Task: estimate the transition-state theory on optB88-vdW//r2SCAN+rVV10 result for the reaction Ru(tmm)(CO)3 → Ru(tmm)(CO)2* + CO (Ru(tmm)(CO)3 = tricarbonyl(trimethylenemethane)ruthenium) at a full inhibitor layer of acetylacetone (enol) (bound by Hacac + OH* → C5H7O2* + H2O; 2.8 per nm²) on wurtzite-type CoO(0001) surface with a bridging OH coverage of 5.7 nm⁻² (model of the native oxide of Co) (1.40 nm² cell, gas at 10 Pa) (remark: not checked against measurements; a higher saddle may lie on the way; this method nearly closes the oxide's gap; with estimated vibrations).
Answer: log10 of the site-normalized net reaction rate in s⁻¹ at 150 °C, with competing channels neglected -23.4, log10 of the site-normalized net reaction rate in s⁻¹ at 250 °C, with competing channels neglected -19.1 and log10 of the site-normalized net reaction rate in s⁻¹ at 350 °C, with competing channels neglected -16.1

Task: estimate the DFT (r2SCAN) result for rock-salt GaN doped with 8.33 at.% Dy (cation basis) (stress-free, one quasi-random Ga44Dy4N48 cell) (remark: not checked against measurements).
Answer: lattice parameter a 4.297 Å

Q: What does DFT (r2SCAN) give for an interstitial H atom adjacent to Se on a lattice site in silicon-I (net spin 0 μB at charge +1 and 1 μB at charge 0) (remark: depends on the cell's size; such energies were too low in their lab check)?
A: The vertical emission energy for radiative capture of a hole by the defect in charge state 0 is 0.74 eV.

Q: What does TASK on r2SCAN geometries give for InAs (F-43m) with Se on 6.25% of the As sites (1.1×10²¹ cm⁻³) (periodic array of neutral dopants, at the undoped r2SCAN+rVV10 lattice, no spin-orbit coupling) (remark: not checked against measurements)?
A: The band velocity renormalization v/v_undoped at the Fermi surface (corrected for Brillouin-zone folding) is 1, the band-unfolding weight on the Fermi surface is 95 %, the Se contribution to the band at the Fermi level is 4.2 % and the band weight on replaced host atom (undoped, at FS) is 3.1 %.

Q: What does ωB97M-V//ωB97X-D3(BJ) give for gaseous SiMe2(OEt) (name: ethoxodimethylsilicon)?
A: The Si 3p contribution to the orbital from which the electron is removed in vertical ionisation is 53 %, the Si 3s contribution to the orbital from which the electron is removed in vertical ionisation is 15 %, the O 2p contribution to the orbital from which the electron is removed in vertical ionisation is 10 %, the H 1s contribution to the orbital from which the electron is removed in vertical ionisation is 8 %, the C 2p contribution to the orbital from which the electron is removed in vertical ionisation is 8 % and the proportion of the orbital vacated on vertical ionisation lying outside the occupied shells of the free atoms is 5 %.

Q: What does RPBE give for Si-site Co in zirconium disilicide (ZrSi₂) [Cmcm] (the 4c Si site whose nearest neighbor is Si at 2.60 Å) (remark: it's magnetic in only some functionals)?
A: The μ_Co of the defect atom (local, > 0 if aligned with the cell moment) is 0.74 μB.

Q: What does ωB97M-V//r2SCAN+rVV10 give for the etch step *Zr + *OH + HI(g) → *Zr-I + H2O(g) (HI turning OH into H2O) on hydroxylated monoclinic ZrO₂ (-111) slab, 4.5 bridging OH per nm² (1.33 nm² cell) (remark: not checked against measurements; no saddle was found; the barrier from the intact adsorbed state is unknown)?
A: The overall barrier height with desorption, max(E_j − E_i) for state j after state i is 0.83 eV.

Task: estimate the harmonic transition-state theory on rev-vdW-DF2 result for AlH(CH₃)F(ads) → Al(CH₃)F(ads) + H(ads) on Al-terminated Al₃Ta(110) (remark: this method missed its lab check on barriers).
Answer: 200 °C forward rate constant, log10(k/s⁻¹) 7.2, 300 °C forward rate constant, log10(k/s⁻¹) 8.4, 400 °C forward rate constant, log10(k/s⁻¹) 9.3 and base-10 logarithm of the reactive sticking coefficient at 300 °C 0.0

Q: What does DFT (r2SCAN) give for Co impurity at the Σ9 (114)[1-10] symmetric tilt grain boundary in body-centered cubic W (one solute atom per 0.85 nm²) (remark: this method missed its lab check)?
A: The solute binding energy at the most stable site relative to a substitutional site in bulk W, negative if bound is -1.30 eV.

Q: What does LAK give for RhPb2 [I4/mcm] (r2SCAN structure)?
A: The resistivity–mean free path product for transport along a, constant-λ approximation is 14.1 ×10⁻¹⁶ Ω m², the ρ₀λ product along c (constant mean free path approximation) is 19.9 ×10⁻¹⁶ Ω m² and the ρλ product (constant mean free path, from the direction-averaged conductivity) is 15.6 ×10⁻¹⁶ Ω m².

Q: What does r2SCAN+rVV10 with HSE06 band edges + a hydrogenic model with r2SCAN's band mass give for As-site I in ZB indium arsenide (remark: spin-orbit coupling matters here, and is left out; this method missed its lab check)?
A: The (2+/+) defect level above the top of the valence band is 0.41 eV, the (2+/+) defect level below the bottom of the conduction band is 0.01 eV, the (+/0) defect level above the top of the valence band is 0.42 eV and the (+/0) defect level below the bottom of the conduction band is 0.00 eV.

Task: estimate the ωB97X-D3(BJ) result for gaseous IrBr4⁺ (singlet, cation of: iridium tetrabromide).
Answer: Ir–Br distance (center to ligand) 2.279 Å, narrowest Br–Ir–Br angle 109 deg and maximum Br-Ir-Br angle 110 deg

Q: What does DFT (r2SCAN) give for oxygen interstitial in low-density a-InGaZnO₄ with a density of 5.24 g cm⁻³ (charge -1, with O bonded to Zn at 2.12 Å, In at 2.22 Å, In at 2.40 Å) (remark: a learned potential made the glass)?
A: The Bader charge q_Bader of that O is -0.85 e.

Task: estimate the DFT (r2SCAN) result for tetragonal tungsten disilicide (remark: not checked against measurements).
Answer: electron-phonon coupling strength λ 0.0860, transport electron-phonon coupling constant λ_tr along a 0.0856, λ_tr,c 0.0707 and ω_ln (log-averaged phonon frequency) 26.1 meV

Q: What does ωB97M-V/C-PCM//B3LYP-D4 give for the aqueous cleavage of the Si-O bond of Si(OH)3-OGe(OH)3 (a cluster model of SiGe's oxide) by HF (3 further explicit waters, etchant at 1 mol/L, associative path) (remark: this method missed its lab check; the change with temperature is unreliable)?
A: The log10 k (Eyring, per bond, k in s⁻¹, 80 °C, 1 M etchant) is 3.4.

Task: estimate the r2SCAN-D4//ωB97X-D3(BJ) result for the vapor-phase conversion of TiBr₄ to Ti(CH₃CH(CH₃)O)Br₃ by protonolysis with CH₃CH(CH₃)OH (byproduct HBr) (remark: the same calculation in ωB97M-V missed its lab check on activation energies).
Answer: enthalpic barrier at 298 K from infinitely separated reactants along the singlet reaction path 1.3 kJ mol⁻¹

Q: What does r2SCAN on r2SCAN+rVV10 geometries give for the reaction Si-CH3 + HCl → Si-Cl + CH4 of one molecule with one Si-CH3 bond in organosilicate glass (SiCOH) with two methyl groups to three Si (modelled as Si27C18O45H54) (lowest found in a search over such bonds) (remark: the same calculation in r2SCAN+rVV10 missed its lab check on reaction energies; the glass is a bond-switching model)?
A: The reaction energy E_rxn (w.r.t. the isolated molecule and bare glass, by-product outgassed, negative if downhill) is -1.15 eV.

Q: What does DFT (r2SCAN) give for polar orthorhombic (Pca21) Hf0.5Zr0.5O2 with Yb on 6.25% of the cation sites and compensating vacancies on 1.56% of the O sites (stress-free, one quasi-random Hf15Zr15Yb2O63 cell, uniform polarization reversal through the tetragonal structure) (remark: not checked against measurements)?
A: The polarisation switching barrier is 46.2 meV per formula unit, the ΔE between final and initial polarization states, E_final − E_initial, with dopants kept on their original sites is 12.0 meV per formula unit and the ferroelectric polarization P_s along c, half of the total reversal 2P_s is 47.7 μC/cm2.

Task: estimate the RPBE + dilute-defect thermodynamics result for interstitial Sc in Al2Sc [Fd-3m] (having pushed one Al off its site) (remark: not checked against measurements).
Answer: effective energy of formation of the defect at low temperature, stoichiometric crystal 4.26 eV

Task: estimate the PBEsol with a finer k-mesh on r2SCAN+rVV10 geometries result for a shorted metal-ferroelectric-metal structure of Pca2_1 Hf₀.₅Zr₀.₅O₂(001) with O-terminated IrO₂(100) as top and bottom electrodes (8 cation planes thick, ordered alloy, rutile IrO2 strained to fit the film, abrupt single-domain model, polarization counted from cubic fluorite) (remark: the same calculation in HSE06 missed its lab check; the film became distorted at an interface).
Answer: n-type SBH (polarization away from the interface) 3.05 eV, electron Schottky barrier height with polarization pointing toward the interface 1.44 eV, hole Schottky barrier height with polarization pointing away from the interface 0.97 eV and p-type SBH (polarization into the interface) 2.59 eV

Task: estimate the r2SCAN+rVV10 result for a single Co adatom on the Cu(100) surface (unreacted with the surface) (remark: this method missed its lab check).
Answer: adatom adsorption energy vs. free atom, sign chosen so that positive means bound 3.41 eV

Task: estimate the RPBE//r2SCAN+rVV10 result for the reaction Al* + Hdmae(g) → Al(dmae)* + H* (on O) (dmae = 2-dimethylaminoethoxide) at a top Al atom (originally bonded to 3 O) on bare α-Al2O3(0001) (1.37 nm² cell) (remark: not checked against measurements).
Answer: reaction energy of ligand uptake -2.07 eV

Q: What does r2SCAN + Landauer transport give for Mo segregated at the fcc Rh Σ5 (210)[001] symmetric tilt GB (substituting for Rh, 6.19 solute atoms per nm²) (remark: this method missed its lab check on pure metals' clean boundaries; may not be converged)?
A: The solute-induced increase in specific grain boundary resistance is 0.331 fΩ m², the AR is 0.640 fΩ m², the mean reflection coefficient for electrons is 60.1 % and the Landauer conductance per unit area is 0.9395 ×10¹⁵ S/m².

Q: What does ωB97M-V/SMD//B3LYP-D4 give for Ge-Ge bond cleavage by aqueous HF in the Ge(SiH₃)₂(OH)-GeH₃ cluster model of SiGe (3 further explicit waters, etchant at 1 mol/L, direct path with no adduct) (remark: this method missed its lab check; ωB97M-V's barriers for Ge and SiGe are far above those from measured etch rates)?
A: The ΔG‡(25 °C, largest rise from reactants or any earlier minimum) is 138.3 kJ mol⁻¹, the log10 k (Eyring, per bond, k in s⁻¹, 25 °C, 1 M etchant) is -11.4 and the log_10 of the per-bond second-order Eyring rate constant (M⁻¹ s⁻¹) at 25 °C in the dilute limit is -11.4.